Formula & Symmetry & experiment & Method & Result \\
\hline
ZnSc$_{2}$S$_{4}$ thiospinel & - & - & r2SCAN & electron DOS mass 0.31 m0; effective electron mass m$_{n}$* in the direction of lowest mass 0.33 m0; electron effective mass in the heaviest direction 0.33 m0; CB to CB+1 separation ΔE at the CBM k-point 0.93 eV; m*$_{DOS}$,h 1.84 m0; m$_{h}$* along the lightest direction 0.79 m0 \\
CdPO3 & P-31m & - & r2SCAN & electron DOS mass 0.44 m0; effective electron mass m$_{n}$* in the direction of lowest mass 0.35 m0; electron effective mass in the heaviest direction 0.75 m0; CB to CB+1 separation ΔE at the CBM k-point 5.00 eV; m*$_{DOS}$,h 9.70 m0; m$_{h}$* along the lightest direction 1.59 m0 \\
PbSnI$_{4}$ & P2$_{1}$/m & - & r2SCAN & electron DOS mass 1.65 m0; effective electron mass m$_{n}$* in the direction of lowest mass 0.12 m0; electron effective mass in the heaviest direction 4.38 m0; CB to CB+1 separation ΔE at the CBM k-point 0.00 eV; m*$_{DOS}$,h 2.16 m0; m$_{h}$* along the lightest direction 0.27 m0 \\
chalcopyrite CuGaSe2 & I-42d & hole mass = 1.2 m_e & r2SCAN & electron DOS mass 0.08 m0; effective electron mass m$_{n}$* in the direction of lowest mass 0.09 m0; electron effective mass in the heaviest direction 0.09 m0; CB to CB+1 separation ΔE at the CBM k-point 1.59 eV; m*$_{DOS}$,h 0.74 m0; m$_{h}$* along the lightest direction 0.49 m0 \\
NaTaO3 & R-3c & - & r²SCAN+rVV10 & electron DOS mass 2.872 m0; effective electron mass m$_{n}$* in the direction of lowest mass 0.50 m0; electron effective mass in the heaviest direction 0.55 m0; CB to CB+1 separation ΔE at the CBM k-point 0.00 eV; m*$_{DOS}$,h 15.416 m0; m$_{h}$* along the lightest direction 3.689 m0 \\
TlIn$_{3}$Br$_{4}$ & Pmmn & - & r2SCAN & electron DOS mass 0.46 m0; effective electron mass m$_{n}$* in the direction of lowest mass 0.18 m0; electron effective mass in the heaviest direction 0.53 m0; CB to CB+1 separation ΔE at the CBM k-point 0.50 eV; m*$_{DOS}$,h 0.84 m0; m$_{h}$* along the lightest direction 0.17 m0 \\
ZrNBr & R-3m & - & r²SCAN+D4 & electron DOS mass 2.81 m0; minimum CB to CB+1 separation ΔE$_{min}$ around the CBM 1.13 eV; effective electron mass m$_{n}$* in the direction of lowest mass 0.54 m0; CB to CB+1 separation ΔE at the CBM k-point 1.18 eV; m*$_{DOS}$,h 1.32 m0; minimum energy spacing between the highest and second-highest valence bands near the band edge 0.74 eV \\
Mg2PI & R-3m & - & r²SCAN+rVV10 & electron DOS mass 2.28 m0; effective electron mass m$_{n}$* in the direction of lowest mass 0.33 m0; electron effective mass in the heaviest direction 4.05 m0; CB to CB+1 separation ΔE at the CBM k-point 0.14 eV; m*$_{DOS}$,h 2.25 m0; m$_{h}$* along the lightest direction 0.36 m0 \\
CrSCl & Pmmn & - & r²SCAN+rVV10 & electron DOS mass 2.71 m0; effective electron mass m$_{n}$* in the direction of lowest mass 0.19 m0; electron effective mass in the heaviest direction 39.06 m0; CB to CB+1 separation ΔE at the CBM k-point 0.10 eV; m*$_{DOS}$,h 0.78 m0; m$_{h}$* along the lightest direction 0.42 m0 \\
Rb$_{3}$VO$_{4}$ & I$\bar{4}$2m & - & r2SCAN & electron DOS mass 0.84 m0; effective electron mass m$_{n}$* in the direction of lowest mass 0.82 m0; electron effective mass in the heaviest direction 1.01 m0; CB to CB+1 separation ΔE at the CBM k-point 0.44 eV; m*$_{DOS}$,h 9.14 m0; m$_{h}$* along the lightest direction 2.83 m0 \\
Ga2Al2SbAs3 & Fmm2 & - & r²SCAN+rVV10 & electron DOS mass 0.16 m0; effective electron mass m$_{n}$* in the direction of lowest mass 0.11 m0; electron effective mass in the heaviest direction 0.28 m0; CB to CB+1 separation ΔE at the CBM k-point 1.45 eV; m*$_{DOS}$,h 0.91 m0; m$_{h}$* along the lightest direction 0.31 m0 \\
MgMn2As2 & P-3m1 & - & r²SCAN+rVV10 & electron DOS mass 4.04 m0; effective electron mass m$_{n}$* in the direction of lowest mass 1.16 m0; electron effective mass in the heaviest direction 1.31 m0; CB to CB+1 separation ΔE at the CBM k-point 0.65 eV; m*$_{DOS}$,h 1.40 m0; m$_{h}$* along the lightest direction 0.30 m0 \\